Computed values

Task: estimate the a fit to the RPA's screening (on r²SCAN's bands) result for stibnite Sb₂S₃.
Answer: inverse range of the screening 1.23 Å⁻¹

Task: estimate the r²SCAN result for La2PdAs2 in P63/mmc.
Answer: shear modulus 43 GPa and Young's modulus 110 GPa

Q: What does r²SCAN give for Ag₅Ti₃Sr in Pmma?
A: The formation energy is -0.10 eV per atom.

Q: What does r²SCAN give for YMn₂Cm₂O₄NCl₂ in P4̄m2?
A: The calculated band gap is 1.00 eV.

Task: estimate the r²SCAN+rVV10 result for the (0001) facet of BiAgO₃ in R3̄.
Answer: surface energy 0.44 J/m²

Q: What does r²SCAN+rVV10 give for ErZrSbO5 in Pbcn (no spin)?
A: The formation energy is -3.15 eV per atom.

Task: estimate the r²SCAN+rVV10 result for NaSc₂O₆P in P2₁/c (no spin).
Answer: density 3.41 g/cm³ and cohesive energy 6.23 eV/atom

Q: What does r²SCAN+rVV10 give for Cu5TeS4 in P-3m1?
A: The volume is 18.0 Å³ per atom.

Task: estimate the HSE06 result for ReBaO₃ in Pm3̄m.
Answer: largest atomic moment 1.32 μB and magnetisation 0.00 T

Q: What does r²SCAN give for W₁₆Ti₁₇B₃₂C₁₇ in P6̄m2?
A: The volume is 9.3 Å³ per atom.

Task: estimate the r²SCAN result for AlFe₂Mn₂B₄ in Immm.
Answer: largest atomic moment 2.18 μB, magnetisation 0.00 T, size of the spin polarisation at Fermi level 0.00 % and lead of parallel spins over the best other order -30 meV per magnetic atom

Task: estimate the r²SCAN result for Ru₂NdO₅ in Pbam (remark: 4f moments left out).
Answer: largest atomic moment 0.94 μB, magnetisation 0.36 T, size of the spin polarisation at Fermi level 99 % and lead of parallel spins over the best other order 4 meV per magnetic atom